{"formula": "amorphous In-Ga-Zn oxide (In:Ga:Zn = 4:1:1)", "case": "In atom (with a share of the trapped electrons; neighbours O at 2.08, 2.10 and 2.15 Å; nearest metal In at 2.86 Å; 1.48 Å from the defect) at an O vacancy (charge 0; the missing O was bonded to 3 In; nearest metals In at 1.5 Å, In at 1.9 Å, In at 2.9 Å, In at 3.5 Å and In at 3.7 Å)", "xc": "DFT (r2SCAN)", "remark": "such values missed their lab check, which had only other elements; a learned potential made the glass; the structure isn't a minimum in HSE06", "¹¹⁵In NMR quadrupolar coupling parameter C_Q [MHz]": 155, "asymmetry parameter η of the electric field gradient tensor": 0.28}
{"formula": "interstitial hydrogen near the interface of a pseudomorphic Si0.5Ge0.5 layer on Si(001)", "case": "bonded to 2 Si (charge +1) or 1 Si (charge -1), 6.8 Å into Si from interface 1", "xc": "hybrid DFT (HSE06)", "remark": "one site in one model; this method missed its lab check; includes rebonding", "configuration-coordinate difference ΔQ between the +1 and -1 charge states [amu^½ Å]": 4.8}
{"formula": "AlMe2Cl adsorbate on pristine GaSb(110)", "case": "0.63 intact molecules per nm²", "xc": "HSE06-D3//r2SCAN+rVV10", "remark": "the same calculation in r2SCAN+rVV10 missed its lab check; counts from the monomer, though the vapour can be largely dimers", "binding energy to the surface (negative if bound) [eV]": -1.63}
{"formula": "amorphous In-Ga oxide (In:Ga = 3:1)", "case": "In atom (bonded to 6 O at 2.10 to 2.33 Å), defect-free, quenched sample 2", "xc": "DFT (r2SCAN)", "remark": "such values missed their lab check, which had only other elements; a learned potential made the glass", "¹¹⁵In NMR quadrupolar coupling parameter C_Q [MHz]": -158, "asymmetry parameter η of the electric field gradient tensor": 0.81}
{"formula": "zinc and vanadium co-doped AlN, hexagonal BN-like polymorph with planarity enforced, 8.33% and 4.17% of cation sites respectively", "case": "fully relaxed, single Al42Zn4V2N48 SQS", "xc": "r2SCAN+rVV10", "remark": "not checked against measurements", "unit-cell dimension a [angstrom]": 3.299, "lattice constant c [angstrom]": 4.190}
{"formula": "Zr-doped o-HfO2 (Pca2₁) at 25% of the cation sites, with the dopants layered in successive adjacent cation planes perpendicular to b", "case": "stress-free Hf24Zr8O64 supercell, uniform polarization switching with interchange of the polar and nonpolar layers", "xc": "DFT-PBEsol", "remark": "not checked against measurements; another path to the same state is lower", "ferroelectric switching barrier [meV per formula unit]": 93.8}
{"formula": "Cr-substituted wurtzite AlN (4.17% cation-site substitution)", "case": "fully relaxed, single Al46Cr2N48 SQS", "xc": "r2SCAN+rVV10", "mass density ρ [g/cc]": 3.347, "effective polar optical phonon frequency in the plane normal to c [cm^-1]": 672, "effective polar phonon frequency parallel to c [cm^-1]": 614}
{"formula": "cubic RuSi", "sg": "Pm-3m", "case": "interstitial O atom (O_i), alternative low-energy configuration, O coordinated to 2 Si and 2 Ru, 1.60 Å from the closest Si site of the defect-free lattice", "xc": "DFT (r2SCAN)", "remark": "rough, from a coarse k-mesh", "Ω_rel [Å^3]": 12.3}
{"formula": "thermal ALD of Mo on Mo(110) using Mo(N(CH3)2)4 and B2H6", "case": "doses: 10 Pa for 2 s then 100 Pa for 10 s, with 5 s purges", "xc": "a mean-field microkinetic model on rev-vdW-DF2 (worse than guessing on published processes)", "remark": "this model missed its lab check; the model has no sink for the precursor's carbon, so any that stays limits growth; saturation is unsure, as dense layers rebuild the surface; no growth of Mo, with solid BN favoured; that may be false, as this functional puts deposition too far uphill; not yet steady", "net Mo growth per cycle at 100 °C [atoms/nm²]": 0.00}
{"formula": "missing O atom with S added, near the boundary of amorphous HfO2 on amorphous InGa3Zn2O8", "case": "in the amorphous HfO2, 0.2 Å away from interface 1", "xc": "hybrid DFT (HSE06)", "remark": "one site in one model", "net spin magnetic moment in charge state 0 [μB]": 0.00, "d(S–Zn), shortest bond of the S atom, q = 0 [angstrom]": 2.316, "net atomic charge on the S atom from IAO population analysis, charge state 0 [e]": -0.78}
{"formula": "low-density amorphous structure of InGaZnO4 at 4.75 grams per cubic centimetre", "case": "In atom (with a share of the trapped electrons; neighbours O at 2.11, 2.16, 2.37 and 2.44 Å; nearest metal Zn at 2.63 Å; 4.04 Å from the defect) at an O vacancy holding one H (charge -1; as H on metal; the missing O was bonded to 1 In and 3 Zn; nearest metals Zn at 1.7 Å, In at 2.0 Å, Zn at 2.3 Å, Zn at 3.1 Å and Zn at 3.2 Å)", "xc": "r2SCAN ΔSCF", "remark": "not checked against measurements; a learned potential made the glass; it may ionize in a larger cell; metals trap two of the electrons, and in HSE06 such forms are almost never as stable as charge +1; without the cell's charged background, about 0.2 eV higher per unit of positive charge", "indium 3d core-level binding energy minus its mean value in the film without defects [eV]": -0.91}
{"formula": "polar orthorhombic (Pca21) ZrO2 with Y on 6.25% of the cation sites and compensating vacancies on 1.56% of the O sites", "case": "(111) film at -2% biaxial strain, one quasi-random Zr30Y2O63 cell, uniform polarization reversal with oxygen crossing the cation planes, through Pbcm", "xc": "DFT-PBEsol", "remark": "the same calculation in r2SCAN+rVV10 missed its lab check; real films switch at far lower fields", "intrinsic coercive field from the maximum slope of the switching path, forward [MV/cm]": 14.1, "theoretical intrinsic coercivity from the steepest slope of the polarization-reversal path, backward [MV/cm]": 13.3}
{"formula": "B2 IrAl", "sg": "Pm-3m", "case": "(001) surface orientation, in-plane transport direction orthogonal to [100], no grain boundaries, purely diffuse surface scattering", "xc": "r2SCAN + a Boltzmann size-effect model", "remark": "not checked against measurements; its bulk resistivity comes from a calculation that missed its lab check", "resistivity of a 5 nm wide square wire at 295 K [μΩ·cm]": 63.1, "resistivity of a 10 nm wide square wire at 295 K [μΩ·cm]": 34.3, "resistivity of a 20 nm wide square wire at 295 K [μΩ·cm]": 19.5}
{"formula": "cubic Au", "sg": "Fm-3m", "case": "(111) coherent twin boundary, εxx = εyy = +2%, with x and y in the plane", "xc": "PBEsol on r2SCAN geometries", "remark": "not checked against measurements", "fault energy per unit area [mJ/m²]": 36.5}
{"formula": "the reaction Cu(P(CH3)3)(acac)* + H* → Cu(P(CH3)3)* + Hacac* on Al-terminated θ-CuAl2(001)", "case": "Hacac: acetylacetone (enol), acac: acetylacetonate", "xc": "optB88-vdW//rev-vdW-DF2", "remark": "the same calculation in rev-vdW-DF2 missed its lab check; a bond is so stretched that an adsorbate may be little more than its pieces; the barrier may be far too high, as the path may not begin at the reactant's lowest pose; probably too high; only an estimate, as no saddle converged", "energy barrier measured from the isolated adsorbed reactants [eV]": 1.98}
{"formula": "unsupported (-101) nanosheet comprising 8 cationic layers of m-Hf0.5Zr0.5O2 (P21/c)", "case": "Hf/Zr in alternate layers, double-sided adsorption, 4 H2O per side, cell area 35 Å²", "xc": "PBEsol on r2SCAN+rVV10 geometries", "remark": "not checked against measurements; some molecules are loosely bound and turn easily; sensitive to the arrangement of H", "absolute vacuum-level difference between the two surfaces [eV]": 0.00}
{"formula": "amorphous multicomponent oxide with In, Ga and Zn cations in a mole ratio of 3:1:2", "case": "O atom (bonded to 3 In and 1 Zn at 1.99 to 2.18 Å), quenched structure 5, no defects", "xc": "DFT (r2SCAN)", "remark": "such values missed their lab check; a learned potential made the glass; the sign means little, as η is near 1", "¹⁷O QCC (C_Q) [MHz]": 1.41, "asymmetry parameter η of the electric field gradient tensor": 0.91}
{"formula": "reaction Sc(CH3CH(CH2)CH3)Cp2* → ScCp2* + CH3CH(CH2)CH3* on Al/Sc-terminated Al3Sc(111)", "xc": "harmonic transition-state theory on r2SCAN+rVV10//rev-vdW-DF2", "remark": "the same calculation in rev-vdW-DF2 missed its lab check on barriers", "log10 of the reverse rate constant in s⁻¹ at 300 °C, per site at unit coverages": 4.8}
{"formula": "4H-SiC", "case": "Ba-for-C substitution (BaC), at the 2b Wyckoff position with 4 Si nearest neighbours, average distance 1.88 Å", "xc": "DD-RSH-CAM", "remark": "a charge may not be stable", "zero-phonon energy for hole capture at a centre of charge +1 [eV]": 1.96, "lattice relaxation energy for hole capture by the +1 charge state [eV]": 0.18, "mean energy of the phonons coupled to hole capture by a centre of charge +1 [meV]": 87, "Huang–Rhys factor S (lower bound, hole capture, q = +1)": 2.0, "classical barrier ΔEb for non-radiative hole capture in the +1 charge state [eV]": 4.48, "vertical emission energy for radiative hole capture by the +1 state [eV]": 1.78}
{"formula": "perovskite SrTiO3 with 2 Al for Ti and 1 O vacancy in 8 formula units", "case": "lowest arrangement found, stress-free, space group Amm2, pseudocubic axes a ≤ b ≤ c, single domain at 0 K and fixed strain", "xc": "DFT (LDA)", "remark": "the same calculation in r2SCAN+rVV10 missed its lab check; the cell is polar, so this may be a frozen ferroelectric's response; omits the quantum motion that keeps real SrTiO3 non-polar", "secant permittivity along c between ±1 MV/cm": 138, "ΔPc at 1 MV/cm [μC/cm²]": 12.15, "stored energy density at 1 MV/cm along the c axis [J/cm³]": 4.79}
{"formula": "clean β-Si3N4(0001) slab", "case": "surface Si atom (bonded to 3 N, and to O of the adsorbate; 0.2 Å below the adsorbate-free surface's top heavy atom) beside reacted O3 (split into O (on Si) and O2 (on N and Si)), coverage 0.67 × 10¹⁴ cm⁻²", "xc": "PBEsol ΔSCF on r2SCAN+rVV10 geometries", "remark": "its lab check passed, but had no case like this; the surface is metastable, as it has a lower form; other products may be lower", "Si 2p3/2 core ionization energy (relative to the vacuum level of the surface with no adsorbate, calibrated using one experimental peak) [eV]": 106.36, "Si 2p3/2 relative binding energy (substrate line set to zero) [eV]": -0.37}
{"formula": "H_i in a-In-Ga-Zn-O (In:Ga:Zn = 1:3:2)", "case": "realization no. 6 of the 168-atom cell", "xc": "DFT (r2SCAN)", "remark": "a learned potential made the glass; not checked against measurements; the RPA puts such levels lower in energy", "energy below the CB edge at which the formation energies of the most stable +1 site and the most stable -1 site cross (hydride only for charge -1) [eV]": -0.64, "trap depth below EC of the (+1/-1) level, with the energetically preferred site taken for each charge [eV]": -0.56}
{"formula": "the reaction HF* → F* + H* on Ru(0001) precovered with 3.9 CO per nm²", "case": "1.02 nm² cell", "xc": "harmonic transition-state theory on RPBE//rev-vdW-DF2", "remark": "any barrier to entering the layer is left out", "log10(sr) at 300 °C, with sr the reactive sticking coefficient without blocking by the layer": -6.4}
{"formula": "La-doped, O-deficient anatase TiO2 (2 La_Ti + 1 V_O in 8 f.u.)", "case": "stress-free P1 cell, most stable atomic arrangement found, axes from the ideal anatase lattice (a ≤ b), evaluated for a single domain at 0 K with strain clamped", "xc": "DFT-PBEsol", "remark": "the same calculation in r2SCAN+rVV10 missed its lab check; the anatase cell is probably only metastable; the anatase cell is partly reconstructed", "large-signal permittivity along a over ±1 MV/cm": 27.3, "change in a-axis polarization from 0 to 1 MV/cm for the field polarity with the smaller response [μC/cm²]": 2.29, "energy storage density (ESD) at 1 MV/cm in the stiffer of the ±a directions [J/cm³]": 1.13, "field-induced polarization along a at 1 MV/cm (softer sense) [μC/cm²]": 2.38, "stored energy density ∫E dP from 0 to 1 MV/cm along a, in the softer sense [J/cm³]": 1.19}
{"formula": "Mo(C6H6)(NH3)* decomposition to Mo(C6H6)(NH2)* + H* over Mo/N-terminated β-Mo2N(001)", "xc": "harmonic transition-state theory on r2SCAN+rVV10//rev-vdW-DF2", "remark": "the same calculation in rev-vdW-DF2 missed its lab check on barriers; close to its periodic image, so may depend on the cell's size", "log10 of the forward rate constant in s⁻¹ at 200 °C": 3.1, "log10 of the forward rate constant in s⁻¹ at 300 °C": 4.7, "log10 of the forward rate constant in s⁻¹ at 400 °C": 5.8}
{"formula": "single boron solute atom on a substitutional site 3.7 Å below the (100) surface of rhodium", "case": "B moves off-site on relaxation", "xc": "rev-vdW-DF2", "remark": "this method missed its lab check on pure metals", "B-on-Rh defect formation energy E_f (chemical potentials: gas-phase BH3 − 3/2 H2 for B, elemental solid for Rh) [eV]": 0.21}
{"formula": "clean Si(001)-(2×1) apart from the reaction site", "case": "reaction GaCH3* → Ga* + CH3* (decomposition of an adsorbed fragment; the group's CH3 moves to a surface Si atom that is two bonds from its site) bridging the two atoms of one dimer (Si and Si), 2.36 nm² surface cell", "xc": "HSE06-D3(BJ)//r2SCAN+rVV10", "remark": "not checked against measurements; the initial surface has a lower form; the surface rearranged as it relaxed", "reaction energy, E(products) − E(reactants) [eV]": -1.24}
{"formula": "α-quartz SiO2", "sg": "P3221", "case": "P on O's site, net spin 1 μB at charge 0 and 0 μB at charge -1", "xc": "DD-r2SCAN", "remark": "such values missed their lab check", "Franck–Condon relaxation energy in charge state 0 after a vertical transition from charge state -1 [eV]": 1.03, "SHR in charge state 0, from the geometry of charge state -1": 19, "effective harmonic phonon energy of the q = 0 potential energy curve in the 0/-1 configuration coordinate diagram [meV]": 44, "Franck–Condon relaxation energy in charge state -1 after a vertical transition from charge state 0 [eV]": 1.03, "SHR in charge state -1, from the geometry of charge state 0": 18, "effective harmonic phonon energy of the q = -1 potential energy curve in the 0/-1 configuration coordinate diagram [meV]": 45}
{"formula": "short-circuited Pt(111)/wurtzite Al0.67Sc0.33N(0001)/Pt(111) capacitor", "case": "8 cation planes thick, ordered alloy with zigzag chains of the rarer cation, fcc Pt strained to fit the film, abrupt single-domain model, with Al in place of all the outermost cations at its top interface, polarized toward the top interface", "xc": "PBEsol on r2SCAN+rVV10 geometries", "remark": "not checked against measurements", "through-thickness electric field in the film (positive along P, negative against it) [MV/cm]": 0.9}
{"formula": "polar orthorhombic (Pca21) ZrO2 with Ga on 3.12% of the cation sites and Ta on 3.12% of the cation sites", "case": "cell and ions relaxed to zero stress, single Zr30GaTaO64 SQS cell, single-domain state, 1 along the long axis, 3 along P measured from the fluorite phase", "xc": "r2SCAN+rVV10", "remark": "not checked against measurements", "elastic tensor component C44 [GPa]": 83, "elastic tensor component C55 [GPa]": 84, "elastic tensor component C66 [GPa]": 119}
{"formula": "amorphous TiO2 surface bearing 4.1 OH groups per nm²", "case": "reaction O-H* + Ru(EtCp)(dmpd) → O-Ru(EtCp)* + Hdmpd (Ru(EtCp)(dmpd) = (2,4-dimethylpentadienyl)(ethylcyclopentadienyl)ruthenium), 1.46 nm² supercell", "xc": "rev-vdW-DF2//r2SCAN+rVV10", "remark": "r2SCAN+rVV10 missed its lab check on barriers; a lower path may exist; one patch of a glass that a learned potential made", "activation energy from the adsorbed state [eV]": 0.81, "apparent activation energy relative to the separated reactants [eV]": -0.46}
{"formula": "clean W(110) surface", "case": "HfCl4 adsorbed on a full inhibitor layer of iodoethane (bound by EtI → C2H4* + I* + ½ H2; 2.7 per nm²), 1.48 nm² supercell", "xc": "optB88-vdW//r2SCAN+rVV10", "remark": "not checked against measurements", "adsorption energy for molecular (undissociated) adsorption, negative if favorable [eV]": -0.61}